DFT results

At the r2SCAN level, HfTi3C2Se2 [P3m1] shows a modulus of elasticity in shear of 125 GPa, an elastic modulus (E) of 301 GPa, a ν of 0.20, a calculated density of 7.44 g cm⁻³, a bulk modulus under hydrostatic loading of 168 GPa and a universal elastic anisotropy index of 0.04.

According to r2SCAN, monoclinic K3Fe(CN)6 has a mean atomic spin moment of iron including its induced spin density of 1 μ_B.

At the r2SCAN level, Y4PdAl [C2/c, no. 15] shows an absolute value of the nuclear quadrupole coupling constant of aluminum of 8.98 MHz and a highest zero-field quadrupole resonance frequency of the Al nuclei of 2.65 MHz.

At the r2SCAN+rVV10 level, Sm2USe5 [Pnma, no. 62] shows an electron effective mass along the b axis of 0.98 m0, a m_e* along a of 1.7 m0 and a c-axis electron effective mass of 2.3 m0.

According to r2SCAN, Sc2TiRu5Si2 [P4/mbm, no. 127] has an interband imaginary permittivity ε″ at 3 eV of 22 and an interband imaginary permittivity ε″ at 5 eV of 12.

At the r2SCAN level, ZnIn3Ga3Ge2 [P-62m] shows a germanium 4p density of states at the Fermi energy per eV per germanium atom of 0.41.

According to r2SCAN+U shifted to the HSE06 gap, NaMn(CO3)2 [P-1, no. 2] has a static index of refraction (electronic only) of 1.81, a clamped-ion dielectric permittivity ε(∞) of 3.28, a refractive index at 589 nm of 1.88, a long-wavelength refractive-index anisotropy of 0.409, a refractive-index anisotropy at 589 nm of 0.486 and an Abbe number of 14.

At the r2SCAN level, La4Pb3 [I-43d, no. 220] shows a R(450 nm) of 44 %, a R(550 nm) of 45 %, a R(633 nm) of 46 % and a R(650 nm) of 46 %.

According to r2SCAN+U+rVV10, TlGeVBr6 [P312, no. 149] has an electron effective mass in the ab plane of 2.8 m0 and a c-axis electron effective mass of 4.2 m0.

According to r2SCAN shifted to the HSE06 gap, Na3Ce2ScS6 [C2/m, no. 12] has a refractive index along c* at a wavelength of 589 nm of 2.07, a refractive index at 589 nm for light polarized along b of 2.21 and a refractive index along the a axis at 589 nm of 2.21.

At the r2SCAN+rVV10 level, C8H9I3O2Te [P-1] shows a NN C–H separation of 1.08 Å, a NN C–O separation of 1.34 Å, a shortest C–C bond length of 1.39 Å, a NN C–Te separation of 2.10 Å, a NN Te–I separation of 2.82 Å and a shortest I–I bond length of 3.10 Å.

At the r2SCAN level, ScRuSb [P-62m] shows an ε′(633 nm) of 11 and an imaginary part of the dielectric function at 633 nm of 17.

According to r2SCAN+rVV10, Rb3CeAc2S6 [C2/m, no. 12] has a size of the spin moment per cerium atom with spin-orbit interaction included of 0.99 μ_B and a total spin magnetization with SOC of 0.99 μB per formula unit.

At the r2SCAN level, Yb3Sn5 [Cmcm] shows a DOS at E_F of 0.54 per eV per atom.

According to r2SCAN shifted to the HSE06 gap, K2NiH6 [Fm-3m, no. 225] has a direct absorption onset at α = 10 μm⁻¹ of 5.03 eV, an α_direct at λ = 589 nm of 0.00 per μm and a theoretical maximum power conversion efficiency of a 0.5 μm thick solar cell from direct absorption of 0.0 %.

According to r2SCAN+rVV10, BaLa2In2Se7 [Pbam] has an effective hole mass parallel to a of 0.26 m0, a c-axis hole effective mass of 1.2 m0 and an effective hole mass parallel to b of 1.8 m0.